Simulation summary

the GeTe (100) surface (Pnma) was studied in r2SCAN+D4, where its ionization potential equals 4.46 eV. the Ba3SrNb2O9 (10-12) surface (P-3m1) was studied in DFT (r2SCAN), where its ionization potential equals 5.13 eV. the NaPrTe2 (100) surface (Fd-3m) was studied in r2SCAN+rVV10 (remark: 4f levels left out), where its ionization potential equals 5.09 eV. the BaAl2Te4 (100) surface (P4/nbm) was studied in r2SCAN+rVV10, where its ionization potential equals 5.76 eV. Within DFT (r2SCAN), the Sr4Ti3Nb2O15 (01-12) surface (R-3m) is found to have an ionization potential of 5.77 eV. The (001) surface of Zn3Sb2 (C2/m) was studied in r2SCAN+rVV10, where its ionization potential equals 4.27 eV. the Na3LiWO5 (110) surface (P-1) was studied in DFT (r2SCAN), where its ionization potential equals 5.20 eV. Within r2SCAN+U, the Sr2CrO4 (100) surface (I4/mmm) is found to have an ionization potential of 3.31 eV. the LaCuTeSe (11-1) surface (P2_1/c) was studied in r2SCAN+rVV10, where its ionization potential equals 4.81 eV. Within DFT (r2SCAN), the (102) surface of Mg2HgCdS4 (I-42m) is found to have an ionization potential of 6.41 eV. the Sc2Sn2O7 (001) surface (P2_1/m) was studied in r2SCAN+rVV10, where its ionization potential equals 7.25 eV. the NaGaSiO4 (010) surface (Pna2_1) was studied in DFT (r2SCAN), where its ionization potential equals 6.52 eV. Within DFT (r2SCAN), the (101) surface of Ba3AlO5 (I4/mcm) is found to have an ionization potential of 4.78 eV. Within DFT (r2SCAN), the InAlN2 (100) surface (Pna2_1) is found to have an ionization potential of 5.38 eV. The (301) surface of argutite (GeO2) was studied in r2SCAN+rVV10, where its ionization potential equals 7.89 eV. Within r2SCAN+rVV10, the Na3MoCl6 (0001) surface (P-31c) is found to have an ionization potential of 6.42 eV. the MgCd3S4 (114) surface (P-4m2) was studied in DFT (r2SCAN), where its ionization potential equals 6.33 eV. the Na2PdBr6 (10-2) surface (P2_1/c) was studied in r2SCAN+rVV10, where its ionization potential equals 6.92 eV. Within DFT (r2SCAN), the KDyO2 (10-14) surface (R-3m) (remark: 4f levels left out) is found to have an ionization potential of 4.03 eV. the Pb2Zr3S8 (100) surface (C2/m) was studied in DFT (r2SCAN), where its ionization potential equals 5.27 eV. Within DFT (r2SCAN), the (11-24) surface of KZnP (P63/mmc) is found to have an ionization potential of 3.64 eV. Within DFT (r2SCAN), the Sr(N3)2 (011) surface (Fddd) is found to have an ionization potential of 6.49 eV. The (110) surface of Sc2TiO5 (Cmcm) was studied in DFT (r2SCAN), where its ionization potential equals 6.44 eV. Within r2SCAN+rVV10, the CdInPSe (11-20) surface (R3m) is found to have an ionization potential of 5.70 eV.